crystal  space group  case  functional  remark  result
PNO  I212121  ε_biax = +2% in the (010) plane, all other strains zero  mTASK  -  computed band gap 7.2 eV
GaInTi6  P-6m2  constrained to the Ti6InBi lattice  MACE-MPA-0 (machine-learned potential)  -  lowest optical phonon at the zone centre (negative if imaginary) 89.46 cm⁻¹
AlCoVLi  F-43m  ε_biax = +2.4% in the (001) plane, all other strains zero  PET-OMat-S (machine-learned potential)  -  energy relative to the unstrained cell 12.64 meV/atom; mean in-plane stress, positive in tension 6.668 GPa
HfSe  P4/nmm  -  r²SCAN+D3(BJ)  -  computed band gap 0.0 eV
Hf3Ge  Pm-3m  -  DFT (LDA)  -  density of states within about 0.2 eV of the Fermi level 0.901 states/eV per atom; mean Fermi velocity 3.693 10⁵ m/s
Ca3BaH4N4  I4mm  -  DFT (r2SCAN)  -  mean electronic relative permittivity 4.389; long-wavelength refractive index (mean over directions) 2.095; birefringence (extraordinary less ordinary index) -0.088
YCo2SiSb  I4mm  -  SevenNet-l3i5 (machine-learned potential)  -  formation energy -0.7 eV per atom
RuNbN2  Pmc21  -  SevenNet-0 (machine-learned potential)  -  bulk modulus 89 GPa
WTa2N3  Amm2  -  hybrid DFT (HSE06)  doubtful: it includes the strain energy of another functional's geometry  formation energy -0.9 eV per atom
SrFI  P4/nmm  -  DFT-PBEsol  -  static dielectric constant 8
Mo2VTiO6  R3  -  r²SCAN+D3(BJ)-ATM  doubtful  formation energy -2.3 eV per atom
AgGa2AsSe2  I-4m2  -  DFT-PBEsol  -  formation energy -0.4 eV per atom
LaPdGe2Si  I4mm  +1% biaxial strain in the (100) plane  hybrid DFT (HSE06)  -  volume 20 Å³ per atom
MgY2In  Fm-3m  -  DFT (r2SCAN)  -  density of states within about 0.2 eV of the Fermi level 0.649 states/eV per atom; mean Fermi velocity 3.364 10⁵ m/s; shear modulus (Hill average) 31.57 GPa; Young's modulus (Hill average) 79.62 GPa; elastic constant C11 72.28 GPa; elastic constant C12 47.18 GPa
Ga2CuLiSe4  I-4  under uniaxial strain of -0.75% in the [110] direction  DFT-PBEsol  -  lowest optical phonon at the zone centre (negative if imaginary) 62.81 cm⁻¹
BeZn2CdTe4  Pm  -  DFT-PBEsol  -  transverse speed of sound in a polycrystal 2.024 km/s; elastic Debye temperature 222.3 K
InAg3Sr2  Cm  -  vdW-DF2  -  density of states within about 0.2 eV of the Fermi level 0.635 states/eV per atom
Sn2Pd2La  C2/m  -  MACE-MPA-0 (machine-learned potential)  -  shear modulus (Hill average) 12.35 GPa; Young's modulus (Hill average) 35.20 GPa; Poisson's ratio (Hill average) 0.425; longitudinal speed of sound in a polycrystal 3.391 km/s; transverse speed of sound in a polycrystal 1.222 km/s; elastic Debye temperature 144.0 K
HfSn2SiO8  Cmm2  -  DFT (r2SCAN)  -  hole mass (harmonic mean over directions) 1.720 m_e
ZnHg3Se4  I-42m  -  PET-MAD-S 1.6 (machine-learned potential)  -  formation energy -0.4 eV per atom
Mg4KSb3  R-3m  (0001)-plane biaxial strain: +1%  DFT-PBEsol  -  computed smallest direct gap 0.624 eV
Na2ZnMgF6  Fm-3m  -  DFT-PBEsol  -  formation energy -2.8 eV per atom
RuSc2PbO6  R3  (0001)-plane biaxial strain: -1%  hybrid DFT (HSE06)  -  net magnetic moment 0.2 μB per atom
HfSnS2Se2  Cm  -1.5% uniaxial strain along [001]  r²SCAN+D3(BJ)  without LO-TO splitting  highest zone-center phonon frequency 321 cm⁻¹
CuV3  Cmmm  -  DFT (LDA)  -  transverse speed of sound in a polycrystal 2.851 km/s; elastic Debye temperature 415.7 K
α-KrF2  I4/mmm  at 4 GPa  rVV10  without LO-TO splitting  highest zone-center phonon frequency 474 cm⁻¹
ZnIrFe2  P4/mmm  -  DFT-PBEsol  -  elastic constant C12 195.1 GPa; elastic constant C13 167.4 GPa; elastic constant C33 284.8 GPa; elastic constant C44 121.2 GPa; largest spin moment on one atom 2.714 μB; Poisson's ratio (Hill average) 0.324
In2Cu3Au  Amm2  -  hybrid DFT (HSE06)  -  computed band gap 0.0 eV
Cs4Sr4AsPBi2  I4mm  -  AM05  doubtful: it includes the strain energy of another functional's geometry  energy of mixing from Cs2Sr2AsBi and Cs2Sr2PBi in the P4mm structure -0.233 meV/atom
AlAgTa  Imma  -  r²SCAN+rVV10  -  density of states within about 0.2 eV of the Fermi level 0.466 states/eV per atom
In2ZnSiN4  I-42m  -  DFT (r2SCAN)  -  computed band gap 1.3 eV
Rb2Ca2PAs  P4mm  -  hybrid DFT (HSE06)  -  computed band gap 2.1 eV